GGA-PBEsol gives ordered Cd2Sn0.5Si0.5O4 [P2/m] a mean distance from Sn to its 6 nearest neighbours of 2.076 Å and a mean distance from Si to its 6 nearest neighbours of 1.883 Å. GGA-PBEsol predicts that the (11-20) surface of iron palladium [R-3m] (6.7 Å thick film) (remark: doubtful: differences from other cells or methods may come from unequal k-meshes, smearings or other settings) has a largest spin moment on one atom of 3.064 μB. rev-vdW-DF2 gives a sheet of SnGeBi4Te8 [C2/m] (2 layers) a mean electron mass of 0.10 m_e. LDA predicts that the (110) surface of white tin (tin) (4.2 Å thick film) has a surface energy of 0.62 J/m2. As measured, Sn (I41/amd) has a mean surface energy of 0.685 J/m² (in Sn vapour, wire stretching). GGA-PBEsol gives chromium tantalate [I41md] an energy of formation of -2.54 eV/atom. LDA gives Zn substituting for In in Ti2InN [P63/mmc] (1 in 8) (remark: doubtful: it includes the strain energy of another functional's geometry) a substitution energy of 0.16 eV. MACE-MPA-0 (machine-learned potential) gives Cd2Zn4S3TeSe2 [Cm] an energy of formation of -0.63 eV/atom. HSE03 predicts that the (111) surface of germanium (10.0 Å film with H-terminated surfaces) has a calculated band gap of 0.85 eV. LDA gives the (100) surface of NaN3 [C2/m] (17.7 Å film) (remark: doubtful: it includes the strain energy of another functional's geometry) a surface energy of 0.26 J/m2. r²SCAN gives the (010) surface of ordered RhSi0.5Ge0.5 [Pmc21] (6.4 Å thick film) a density of states within about 0.2 eV of the Fermi level of 0.387 states/eV per atom. r²SCAN+D3(BJ) predicts that rhombohedral indium monoselenide has a lattice constant a of 4.023 Å, a lattice constant c of 25.31 Å, a density of 5.441 g/cm³, a mean distance to the nearest neighbour of 2.645 Å and a mean spacing of the layers of 8.438 Å. Experiment gives InSe (R3m) a = 4, c = 24.946 Å (γ-3R, single crystal) and a density of 5.53 g/cm³ (rhombohedral). GGA-PBEsol predicts that the point defect V_O× (next to 2 Al and 1 Sc) in ordered ScGa0.5Al0.5O3 [Cm] (30-atom supercell, elemental reference states) has a defect formation energy of 5.74 eV.